Calculated properties

[r²SCAN] diamond cubic Si (Fd-3m), Sb on Si's site next to interstitial N, charge +1, Cs symmetry, local vibrational mode: the 2nd highest of 2: harmonic wavenumber = 802 cm-1, harmonic wavenumber (64-site cell, one k-point) = 781 cm-1, harmonic wavenumber (¹⁵N in place of ¹⁴N at the defect's N) = 782 cm-1
[rev-vdW-DF2] a-SiO₂ with OSi(CH3)3 and OH surface densities of 2.1 and 2.1 nm⁻², band of the bend of OH bonded to Si (mixed with the motion of the slab's own bonds; Si-O stretch of OH bonded to Si; one mode per cell), 1.5 nm² supercell (remark: such values missed their lab check in r2SCAN+rVV10; one small patch, and a learned potential made the glass): harmonic wavenumber = 967 cm-1